DFT results

* Bi2Te3 [R3m, No. 160]: HSE calculated minimum direct energy gap 0.72 eV; vs expt.: Bi2Te3 (R-3m): smallest direct gap = 0.18 eV